Crystal, Case, Functional, Result
Au2 cluster adsorbed on graphene, lowest heaped or upright form, r2SCAN+rVV10, "minimum intra-cluster Au-Au bond length 2.47 Å; shortest bond length to surface C 2.35 Å; Bader net charge on the supported cluster (positive = electron-deficient) -0.07 e; sum of the Hirshfeld spin moments of the cluster atoms 0.0 μ_B; metal–support adhesion energy of the whole cluster, with the free cluster held in its adsorbed shape (positive if bound) 0.97 eV"
Au_3 cluster on the clean TiN(100) surface, lowest flat-lying form, r2SCAN+rVV10, "minimum intra-cluster Au-Au bond length 2.63 Å; shortest bond length to surface Ti 2.61 Å; Bader net charge on the supported cluster (positive = electron-deficient) -1.12 e; sum of the Hirshfeld spin moments of the cluster atoms 0.5 μ_B; metal–support adhesion energy of the whole cluster, with the free cluster held in its adsorbed shape (positive if bound) 5.08 eV"